polar orthorhombic (Pca21) ZrO₂ with La on 6.25% of the cation sites and compensating vacancies on 1.56% of the O sites, uniform switching through the tetragonal structure, (111) film, ε_biax = -2%, one quasirandom Zr₃₀La₂O₆₃ cell
functional: HSE06 on r2SCAN+rVV10 geometries
remark: not checked against measurements; the tetragonal structure is distorted; the reversed state isn't stable
barrier for reaching the tetragonal structure: 4.8 meV per formula unit

polar orthorhombic (Pca21) ZrO₂ with Ge on 6.25% of the cation sites and Ce on 6.25% of the cation sites, 0 GPa, one Zr₂₈Ge₂Ce₂O₆₄ quasirandom supercell, spatially uniform +P to −P switching, tetragonal pathway
functional: HSE06 on r2SCAN+rVV10 geometries
remark: not checked against measurements; the reversed state isn't stable
barrier for reaching the tetragonal structure: 1.6 meV per formula unit

polar orthorhombic (Pca21) ZrO₂ with Na on 6.25% of the cation sites and compensating vacancies on 4.69% of the O sites, 0 GPa, one Zr₃₀Na₂O₆₁ quasirandom supercell, spatially uniform +P to −P switching, tetragonal pathway
functional: HSE06 on r2SCAN+rVV10 geometries
remark: not checked against measurements; the tetragonal structure is distorted; the reversed state isn't stable
barrier for reaching the tetragonal structure: 19.5 meV per formula unit

polar orthorhombic (Pca21) Hf0.5Zr0.5O2 with Gd on 12.5% of the cation sites and compensating vacancies on 3.12% of the O sites, (001) film at +2% biaxial strain, one quasi-random Hf14Zr14Gd4O62 cell, uniform polarization reversal through the tetragonal structure
functional: r2SCAN+rVV10
remark: not checked against measurements; the tetragonal structure is distorted; the reversed state isn't stable
barrier for reaching the tetragonal structure: 22.1 meV per formula unit